First-principles data

When a slab model of the (110) surface of Sr-Pd-Ag compound Sr2PdAg (about 13 Å thick) is calculated with r2SCAN, the calculated band-gap energy is 0.0 eV.
We ran BEEF-vdW on TiTaCo2Al2Ni2 (Cm) and found that its calculated band-gap energy is 0.0 eV.
When a (110) film of Mg2Cr2O7 (about 15 Å thick (on the ordered crystal's own axes)) is calculated with r2SCAN, the calculated band-gap energy is 0.5 eV.
When a (010)-oriented surface of Ba-Zn-Ga compound BaZnGa (No. 62) (7.3 Å film) is calculated with vdW-DF2, the calculated band-gap energy is 0.0 eV.
When YCo2Ge2 (I4/mmm) is calculated with PBEsol, the calculated band-gap energy is 0.0 eV.
We ran MS1 on a RbGaPH(11-20) slab (No. 156) (5.9 Å film) and found that its calculated band-gap energy is 1.6 eV.
We ran HSE03 on a (110)-oriented surface of Pt-Ni-Cu compound PtNi4Cu4 (No. 139) (10.7 Å film) and found that its calculated band-gap energy is 0.0 eV.
We ran EV93 on NbPtSi (niobium platinum silicide) (No. 62) and found that its calculated band-gap energy is 0.0 eV.
When Al2Co2Ni2CuAg (Cmmm) is calculated with optB88-vdW, the calculated band-gap energy is 0.0 eV.
When the Ca-Mg-Al-Ga compound Ca2Mg10Al3Ga (No. 5) is calculated with HSE06, the calculated band-gap energy is 0.0 eV.
When a (11-20)-oriented surface of Fe-Co compound FeCo3 (No. 166) (4.9 Å film) is calculated with HSE06, the calculated band-gap energy is 0.0 eV.
When the (10-10) surface of Ta2PtAl3 (P63/mmc) (4.5 Å film) is calculated with SOGGA, the calculated band-gap energy is 0.0 eV.